- La8Ir24Ga15As in Cmm2, #35, (110) surface: DFT-r2SCAN surface energy 1.56 J/m²
- Ta7Co6 mu phase, (10-14) surface: DFT-r2SCAN surface energy 2.98 J/m²
- BaCuP in P63/mmc: DFT-HSE06 net moment 0.00 μB per atom
- WTe8Se7O32 in P1, #1: DFT-r2SCAN volume 16.1 Å³ per atom
- CaGeN in P4/nmm, #129: r2SCAN+rVV10 elongation of the equilibrium shape 1.43, flatness of the equilibrium shape 1, share of the equilibrium shape on its main form of face 54 %, mean surface energy of the equilibrium shape 0.85 J/m², formation energy of a 5 nm particle -0.722 eV per atom, sphericity of the equilibrium shape 0.87
- Y2Bi2O7 in P21, #4: DFT-HSE06 calculated least direct gap 2.39 eV
- Sc3AsTe2 in C2/m, #12: RPBE adsorption energy of H by RPBE 0.19 eV, adsorption energy of OH by RPBE -1.26 eV, adsorption energy of H less that of OH by RPBE 1.45 eV
- In4As3S in I-42m, #121, (211) surface: r2SCAN+rVV10 surface energy 0.51 J/m²
- Ge2P2S6 in Pc, #7: DFT-HSE06 calculated band gap 2.89 eV
- Zn2Si2SbAs3 in C2, #5: DFT-HSE06 calculated least direct gap 1.39 eV, calculated band gap with spin-orbit coupling 1.29 eV
- Y2PI2 in R-3m, #166: r2SCAN+rVV10 bulk modulus 32 GPa
- Sr16SnGe7O32 in P1, #1: r2SCANh net moment 0.00 μB per atom
- YCo3 in Cmcm, #63, (010) surface: DFT-r2SCAN surface energy 1.55 J/m²
- BaNd2NiO5 in Immm, #71: DFT-HSE06 (remark: 4f levels left out) calculated least direct gap 3.66 eV
- Ru16Si15Te in Fm-3m, #225: DFT-r2SCAN density 8.83 g/cm³, cohesive energy 5.93 eV/atom, states at Fermi level 0.162 per eV per atom
- Sc4TeS2 in Cmcm: DFT-r2SCAN energy of formation -1.59 eV per atom